## short-circuited Pt(111)/wurtzite Al<sub>0.67</sub>Sc<sub>0.33</sub>N(0001)/Pt(111) capacitor, 8 cation planes thick, ordered alloy with zigzag chains of the rarer cation, fcc Pt strained to fit the film, single domain, with 1 N added for each outermost cation at its top interface, polarized toward the top interface
PBEsol on r²SCAN+rVV10 geometries results
remark: not checked against measurements; includes any change in the interface's reconstruction
uncorrected N incorporation energy at the stoichiometric interface, referenced to N<sub>2</sub> at 0 K: 0.59 eV per N added

## shorted FeCAP made of (001)-oriented Pca21 Hf<sub>0.5</sub>Zr<sub>0.5</sub>O<sub>2</sub> and (111)-oriented, titanium-terminated TiN electrodes, single-domain ordered alloy with 8 cation layers, abrupt contacts to rock-salt TiN strained to the film's lattice, zero of polarization at cubic fluorite, polarized away from the top contact, where 1/2 N is added per outermost cation
PBEsol with a finer k-mesh on r²SCAN+rVV10 geometries results
remark: not checked against measurements; the film became distorted at an interface; the reference film became distorted at an interface; includes any change in the interface's reconstruction
uncorrected N incorporation energy at the stoichiometric interface, referenced to N<sub>2</sub> at 0 K: -3.51 eV per N added

## ferroelectric Pca2_1 Hf<sub>0.5</sub>Zr<sub>0.5</sub>O<sub>2</sub>(111) film sandwiched between Ru(0001) electrodes under short-circuit conditions, single-domain ordered-alloy slab with 6 cation planes, hexagonal close-packed ruthenium strained to match it, abrupt contacts, P = 0 for cubic fluorite, nitrogen excess of 1/2 per outermost cation at the top contact, P directed away from it
RPBE on r²SCAN+rVV10 geometries results
remark: not checked against measurements; includes any change in the interface's reconstruction
uncorrected N incorporation energy at the stoichiometric interface, referenced to N<sub>2</sub> at 0 K: 0.10 eV per N added

## short-circuited Mo(110)/wurtzite Al<sub>0.67</sub>Sc<sub>0.33</sub>N(0001)/Mo(110) capacitor, 8 cation planes thick, ordered alloy with zigzag chains of the rarer cation, bcc Mo strained to fit the film, abrupt single-domain model, with 1 N added for each outermost cation at its top interface, polarized toward the top interface
RPBE on r²SCAN+rVV10 geometries results
remark: not checked against measurements; includes any change in the interface's reconstruction
uncorrected N incorporation energy at the stoichiometric interface, referenced to N<sub>2</sub> at 0 K: -1.16 eV per N added

## a shorted capacitor of wurtzite Al0.67Sc0.33N (0001) between Al(111) electrodes, 8 cation planes thick, ordered alloy with zigzag chains of the rarer cation, fcc Al strained to fit the film, abrupt single-domain model, with 1/3 N added for each outermost cation at its top interface, polarized toward the top interface
r²SCAN+rVV10 results
remark: not checked against measurements; an electrode reconstructed; an electrode reconstructed in the reference capacitor; includes any change in the interface's reconstruction
uncorrected N incorporation energy at the stoichiometric interface, referenced to N<sub>2</sub> at 0 K: -2.72 eV per N added